Task: estimate the MACE-MPA-0 (machine-learned potential) result for a neutral Al-on-As antisite (next to 1 Al and 3 In) in In3GaAl2As6 [Cm] (36-atom cell, from the pure elements).
Answer: formation energy 1.84 eV

Task: estimate the r2SCAN meta-GGA result for LiAgCu16 [C2/m].
Answer: density 8.824 g/cm³, mean distance to the nearest neighbour 2.500 Å, lattice constant a 8.458 Å, lattice constant b 7.687 Å, lattice constant c 7.222 Å and β of the conventional cell 114.9 °